(0001)-oriented wurtzite-type AlN between Ru(0001) electrodes at zero bias, 8 cation planes thick, hcp Ru strained to fit the film, abrupt single-domain model, planes counted from the interface that the polarization points away from; r2SCAN+rVV10 (remark: not checked against measurements); mean cation Bader charge q_Bader in cation plane 1: 2.39 e; mean cation Bader charge q_Bader in cation plane 2: 2.40 e; mean cation Bader charge q_Bader in cation plane 3: 2.40 e; mean cation Bader charge q_Bader in cation plane 4: 2.40 e; mean cation Bader charge q_Bader in cation plane 5: 2.40 e; mean cation Bader charge q_Bader in cation plane 6: 2.40 e
capacitor at V = 0 (film: wurtzite AlN (0001), both electrodes: IrO2 (100) with O termination), 8 cation planes thick, rutile IrO2 strained to fit the film, single domain, planes counted from the interface that the polarization points away from; r2SCAN+rVV10 (remark: not checked against measurements; an electrode reconstructed; an interface reacted); mean cation Bader charge q_Bader in cation plane 1: 2.42 e; mean cation Bader charge q_Bader in cation plane 2: 2.40 e; mean cation Bader charge q_Bader in cation plane 3: 2.40 e; mean cation Bader charge q_Bader in cation plane 4: 2.40 e; mean cation Bader charge q_Bader in cation plane 5: 2.40 e; mean cation Bader charge q_Bader in cation plane 6: 2.40 e
shorted TiC/KNbO3/TiC ferroelectric capacitor (tetragonal P4mm film, all layers (001)-oriented), 17 cation planes thick, ending in KO, rock-salt TiC strained to fit the film, abrupt single-domain model, planes counted from the interface that the polarization points away from; r2SCAN+rVV10 (remark: not checked against measurements; the electrode is strained by up to 8.1%); mean cation Bader charge q_Bader in cation plane 1: 0.80 e; mean cation Bader charge q_Bader in cation plane 2: 2.86 e; mean cation Bader charge q_Bader in cation plane 3: 0.83 e; mean cation Bader charge q_Bader in cation plane 4: 2.87 e; mean cation Bader charge q_Bader in cation plane 5: 0.83 e; mean cation Bader charge q_Bader in cation plane 6: 2.87 e
orthorhombic (Pca2_1) Hf0.5Zr0.5O2(111) ferroelectric capacitor with Ru(0001) electrodes at zero bias, 6 cation planes thick, ordered alloy, hcp Ru strained to fit the film, abrupt single-domain model, polarization counted from cubic fluorite, polarized from bottom to top, with one O vacancy just under cation plane 3 from the bottom (by its place in the cubic fluorite), on a site that is threefold in the bulk, one per 45 Å², neutral cell, planes counted from the interface that the polarization points away from; r2SCAN+rVV10 (remark: not checked against measurements); mean cation Bader charge q_Bader in cation plane 1: 2.51 e; mean cation Bader charge q_Bader in cation plane 2: 2.65 e; mean cation Bader charge q_Bader in cation plane 3: 2.65 e; mean cation Bader charge q_Bader in cation plane 4: 2.66 e; mean cation Bader charge q_Bader in cation plane 5: 2.67 e; mean cation Bader charge q_Bader in cation plane 6: 2.48 e
orthorhombic (Pca2_1) Hf0.5Zr0.5O2(001) ferroelectric capacitor with Mo(110) electrodes at zero bias, 8 cation planes thick, ordered alloy, bcc Mo strained to fit the film, abrupt single-domain model, polarization counted from cubic fluorite, with 1/2 O removed and 1/2 F added for each outermost cation at its top interface, polarized toward the top interface, planes counted from the interface that the polarization points away from; r2SCAN+rVV10 (remark: not checked against measurements); mean cation Bader charge q_Bader in cation plane 1: 2.45 e; mean cation Bader charge q_Bader in cation plane 2: 2.67 e; mean cation Bader charge q_Bader in cation plane 3: 2.67 e; mean cation Bader charge q_Bader in cation plane 4: 2.67 e; mean cation Bader charge q_Bader in cation plane 5: 2.67 e; mean cation Bader charge q_Bader in cation plane 6: 2.67 e
a shorted capacitor of polar (Pca21) ZrO2 (001) between Zr-ended ZrN(111) electrodes, 8 cation planes thick, rock-salt ZrN strained to fit the film, abrupt single-domain model, polarization counted from cubic fluorite, planes counted from the interface that the polarization points away from; r2SCAN+rVV10 (remark: not checked against measurements; the electrode is strained by up to 6.2%); mean cation Bader charge q_Bader in cation plane 1: 2.26 e; mean cation Bader charge q_Bader in cation plane 2: 2.67 e; mean cation Bader charge q_Bader in cation plane 3: 2.68 e; mean cation Bader charge q_Bader in cation plane 4: 2.68 e; mean cation Bader charge q_Bader in cation plane 5: 2.68 e; mean cation Bader charge q_Bader in cation plane 6: 2.65 e
shorted capacitor of monoclinic (P21/c) HfO2 (001) between Si-ended CoSi2(001) electrodes, 8 cation planes thick, clamped to the polar phase's lattice, twofold axis a along the polar phase's long axis, fluorite-type CoSi2 strained to fit the film, abrupt single-domain model, planes counted from an interface, mean of both sides; r2SCAN+rVV10 (remark: not checked against measurements; the electrode is strained by up to 5.6%); mean cation Bader charge q_Bader in cation plane 1: 2.47 e; mean cation Bader charge q_Bader in cation plane 2: 2.65 e; mean cation Bader charge q_Bader in cation plane 3: 2.65 e; mean cation Bader charge q_Bader in cation plane 4: 2.65 e
shorted SrMoO3(001)/KNbO3(001)/SrMoO3(001) MFM stack (tetragonal P4mm ferroelectric, MoO2 electrode termination), 17 cation planes thick, ending in KO, cubic perovskite SrMoO3 strained to fit the film, abrupt single-domain model, planes counted from the interface that the polarization points away from; r2SCAN+rVV10 (remark: not checked against measurements); mean cation Bader charge q_Bader in cation plane 1: 0.84 e; mean cation Bader charge q_Bader in cation plane 2: 2.84 e; mean cation Bader charge q_Bader in cation plane 3: 0.83 e; mean cation Bader charge q_Bader in cation plane 4: 2.85 e; mean cation Bader charge q_Bader in cation plane 5: 0.83 e; mean cation Bader charge q_Bader in cation plane 6: 2.86 e